Calculated properties

At the r2SCAN+rVV10 level, PaUO$_5$ (Ima2, #46) shows an energy of formation of -3.67 eV/atom.
At the HSE06 hybrid DFT level, NaAcS$_2$ (R$\bar{3}$m, #166) shows an energy of formation of -2.01 eV/atom.